Simulation summary

Crystal, Space group, System, Functional, Result
gamma-InSe, No. 160, point defect N(i), r2SCAN+rVV10, Bader charge of the N atom in charge state 0 -1.09 e; Bader charge of the N atom in charge state -1 -1.49 e
Ge, -, point defect N(i), r2SCAN, Bader charge of the N atom in charge state -1 -1.47 e